Simulation summary

compound & case & functional & remark & computed centroid of the majority-spin W d-derived in-gap level, measured from the valence band maximum [eV] & computed lower edge of the majority-spin in-gap W d band relative to the VBM [eV] & computed upper edge of the majority-spin W d in-gap level relative to the VBM [eV] & filling of the majority-spin W d level in the gap [%] & W contribution to the W d level within the band gap, majority-spin channel [%] \\
\hline
Zn2SnO4 (P4122) with W on 6.25% of the Sn sites (7.7×10²⁰ cm⁻³) & periodic array of neutral dopants, at the undoped r2SCAN lattice, no spin-orbit coupling & TASK on r²SCAN geometries & not checked against measurements; dopant states pin the Fermi level, so the carrier count is an estimate & 2.93 & 2.89 & 2.97 & 100 & 70 \\
MgZnO$_2$ (Pmc21) with W replacing 6.25% of the Mg atoms, i.e. 1.3×10²¹ W atoms per cm³ & ordered-alloy crystal, periodically repeated neutral dopant, fixed undoped r2SCAN cell, mirror-only (m) site, no spin–orbit coupling & HSE06 on r²SCAN geometries & not checked against measurements; another form is close in energy, and other methods may prefer it & 2.79 & 2.63 & 2.94 & 100 & 66 \\